Calculated properties

Formula, Symmetry, Functional, Result
monoclinic Ti4S7Se, No. 6, PBE+D3(BJ), V/N 19 Å^3/atom
BaCdOS, R3m, SevenNet-l3i5+D3(BJ) (machine-learned potential), lowest optical-branch frequency at the BZ center (negative for an imaginary mode) 30.82 cm^-1